Computed values

Formula & System & Functional & Remark & Quadrupole coupling C_Q of ⁶⁷Zn [MHz] & Field-gradient asymmetry η \\
\hline
InGaZnO$_4$ (amorphous) & Zn atom (bonded to 5 O; to 4 O without the defect; 2.60 Å from the defect) at an O vacancy holding one H (charge +1; as H on metal; the missing O was bonded to 1 In, 1 Ga and 2 Zn; nearest metals Ga at 1.9 Å, In at 2.3 Å, Zn at 2.6 Å, Zn at 3.1 Å and In at 3.6 Å) & DFT-r2SCAN & such values missed their lab check; a learned potential made the glass; includes a lasting rearrangement of the glass; the sign means little, as η is near 1 & -30.0 & 0.98 \\